DFT results

* monoclinic HfMn5Rh6 [No. 12]: DFT-r2SCAN net magnetic moment 1.85 μB per atom